Computed values

crystal & space group & functional & computed band gap [eV] \\
\hline
Sb2AsS2 & C2/m, monoclinic & HISS+SOC & 0.78 \\